crystal	case	functional	remark	result
tungsten on gallium's site with extra hydrogen near the interface of amorphous SiO2 on amorphous InGaZnO4, model 2	distance from interface 1 into the amorphous InGaZnO4: 1.8 Å	r2SCAN meta-GGA	one site in one model; a metastable level in HSE06; the glass itself may hold the carrier; the passivant doesn't stay bonded at the defect; includes a wider rearrangement of the stack; an unsure charge correction; not checked against measurements	thermodynamic charge-state transition energy (+3/+2) measured from the valence band top of amorphous InGaZnO4 1.49 eV
an O vacancy with added Se near the interface of amorphous Al2O3 on amorphous InGaZnO4	0.2 Å into the amorphous InGaZnO4 from interface 1	HSE06 hybrid DFT	one site in one model; a metastable level; the passivant doesn't stay bonded at the defect; includes a wider rearrangement of the stack; an unsure charge correction; its depth differs with its charge; this method missed its lab check	thermodynamic charge-state transition energy (+6/+5) measured from the valence band top of amorphous InGaZnO4 1.41 eV